DFT results

F on O's site in amorphous In-Ga-Zn oxide (In:Ga:Zn = 1:1:2), mean over 3 sites with 2 In + 2 Zn around the replaced O / HSE06 hybrid DFT (remark: a learned potential made the glass; not checked against measurements) / reaction energy of filling the O vacancy (negative if favourable) (from ½F2, charge +2 when empty and +1 when filled, Fermi level at the conduction band minimum) -5.01 eV
substitutional N on the O site in amorphous In-Ga-O (In:Ga = 1:1), O site originally coordinated by two Ga at 1.84 and 1.86 Å and one In at 2.08 Å / r2SCAN meta-GGA (remark: a learned potential made the glass; not checked against measurements, and a related check on crystals missed; one site in one model) / reaction energy of filling the O vacancy (negative if favourable) (from ½N2, charge 0 when empty and -1 when filled, Fermi level at the conduction band minimum) 0.58 eV / reaction energy of filling the O vacancy (negative if favourable) (from ½N2, charge +2 when empty and -1 when filled, Fermi level at the conduction band minimum) 1.67 eV